Computed values

formula	symmetry	theory	result
monoclinic Na$_{2}$PuSnSe$_{4}$	P2/m	HSE06	theoretical VBM–CBM gap 0.0 eV
Rb3TlTe2O8	P-3m1	r²SCAN shifted to the HSE06 gap	refractive index perpendicular to the c axis at 589 nm 1.84; refractive index for 589 nm light polarised parallel to the c-axis 1.90
monoclinic K$_{2}$Sc$_{2}$NpO$_{6}$	C2/m	r²SCAN shifted to the HSE06 gap	threshold energy for direct absorption of 1 per micrometer 3.82 eV; theoretical absorption onset energy minus bandgap 0.30 eV; threshold energy for direct absorption of 10 per micrometer 4.75 eV; absorption coefficient at 589 nm from direct transitions 0.00 per μm; theoretical maximum power conversion efficiency of a 0.5 μm thick solar cell from direct absorption 0.3 %
monoclinic Cs$_{2}$RbKF$_{4}$	P2/m	r²SCAN shifted to the HSE06 gap	threshold energy for direct absorption of 1 per micrometer 7.75 eV; theoretical absorption onset energy minus bandgap 0.27 eV; threshold energy for direct absorption of 10 per micrometer 8.47 eV; absorption coefficient at 589 nm from direct transitions 0.00 per μm; theoretical maximum power conversion efficiency of a 0.5 μm thick solar cell from direct absorption 0.0 %
triclinic Rb$_{2}$F$_{13}$	P$\bar{1}$	r2SCAN	distance between nearest fluorine atoms 1.42 Å; Rb–F nearest-neighbor distance 2.82 Å
tetragonal YAu$_{2}$Sb	I4/mmm	r2SCAN	Au–Sb nearest-neighbor distance 3.13 Å; Y–Au nearest-neighbor distance 3.13 Å
VNi6Al3	P21/m	r2SCAN	mean atoms-in-molecules (AIM) charge on V 1.04 e; mean atoms-in-molecules (AIM) charge on Ni -1.13 e; mean atoms-in-molecules (AIM) charge on Al 1.92 e
IrPdGe2	Pmc21	r2SCAN	imaginary dielectric function ε$_{2}$ (interband only) at 0.5 eV 17; imaginary dielectric function ε$_{2}$ (interband only) at 0.75 eV 25; imaginary dielectric function ε$_{2}$ (interband only) at 1 eV 22; imaginary dielectric function ε$_{2}$ (interband only) at 1.25 eV 22; imaginary dielectric function ε$_{2}$ (interband only) at 1.5 eV 27; imaginary dielectric function ε$_{2}$ (interband only) at 2 eV 19
orthorhombic Cs$_{2}$MoIO$_{4}$F$_{5}$	Cmc2$_{1}$	r2SCAN	formation energy relative to the convex hull 6 meV per atom; cohesive energy 4.02 eV per atom; theoretical density 4.30 g/cc; heat of formation with spin-orbit effects included -2.165 eV per atom
Au2InGa2	P63/mmc	r2SCAN	Au 5d projected DOS at the Fermi level (states/eV per Au atom) 0.078; In 5s projected DOS at the Fermi level (states/eV per In atom) 0.076; In 5p projected DOS at the Fermi level (states/eV per In atom) 0.34; Ga 4s projected DOS at the Fermi level (states/eV per Ga atom) 0.081; Ga 4p projected DOS at the Fermi level (states/eV per Ga atom) 0.36
orthorhombic Cu$_{5}$Al	Amm2	r2SCAN	3d-projected electron count per Cu site in the occupied bands 9.8; centroid of the occupied Cu 3d PDOS (E$_{F}$ = 0) -3.28 eV; 3p-projected electron count per Al site in the occupied bands 2.8; centroid of the occupied Al 3p PDOS (E$_{F}$ = 0) -4.32 eV
rhombohedral CuRu$_{3}$O$_{12}$	R3c	r²SCAN+U	μ$_{0M}$ 0.039 T
monoclinic C$_{6}$H$_{3}$N$_{5}$	P2$_{1}$/c	r²SCAN+rVV10 shifted to the HSE06 gap	RI (λ = 589 nm, ⊥ ab plane) 1.62; refractive index along the b axis at 589 nm 1.93; RI at 589 nm (along a) 2.21
IrZn2	Cmcm	r2SCAN	stiffness coefficient c$_{11}$ 248 GPa; stiffness coefficient c$_{12}$ 147 GPa; stiffness coefficient c$_{13}$ 151 GPa; stiffness coefficient c$_{22}$ 255 GPa; stiffness coefficient c$_{23}$ 116 GPa; stiffness coefficient c$_{33}$ 320 GPa
orthorhombic RbTlAu$_{2}$S$_{2}$	Amm2	r²SCAN+rVV10	theoretical VBM–CBM gap 1.4 eV
Ta2Rh3Pd3	Pmmm	r2SCAN	volume 15 Å3/atom
Nb2O2F3	C2/c	r2SCAN	m$_{h}$* (∥ c) 1.1 m0; m$_{h}$* (∥ b) 1.4 m0; effective mass of holes normal to the (100) plane 14 m0
tetragonal Sr$_{2}$Y$_{2}$Sn$_{2}$S	I4/mmm	r2SCAN	unscreened Drude plasma energy 1.82 eV; lowest bare plasma energy over all polarisations 1.29 eV; ħω of the lowest plasmon 12.43 eV; α$_{s}$ (opaque sample) 58 %; visible light transmission (VLT) through a 10 nm film 36 %; width of the hyperbolic frequency range 0.00 eV
rhombohedral Ta$_{3}$V$_{3}$Rh$_{2}$	R32	r2SCAN	resistivity–mean free path product along the worst axis 16.4 ×10⁻¹⁶ Ω m²
trigonal InNbSeS	P3m1	r2SCAN	real permittivity ε′ at 633 nm 4.0; imaginary part of the dielectric function at 633 nm 11
Ba2MgPd4In3	P-4m2	r2SCAN	volume-normalized absorption cross section of a small nanosphere in water (400–700 nm) 33 μm²/μm³; volume-normalized absorption cross section of a small nanosphere in water (700–1350 nm) 5.1 μm²/μm³
orthorhombic VIr$_{2}$Zn$_{2}$	Cmmm	r2SCAN	mean atoms-in-molecules (AIM) charge on V 1.31 e; mean atoms-in-molecules (AIM) charge on Ir -0.96 e; mean atoms-in-molecules (AIM) charge on Zn 0.31 e
Eu(BH4)2	Pbcn	r2SCAN	m$_{h}$* (∥ c) 22 m0; m$_{h}$* (∥ b) 48 m0
monoclinic Na$_{2}$CeAcS$_{4}$	P2/m	r²SCAN+rVV10	magnetic moment 0.1 μ_B/atom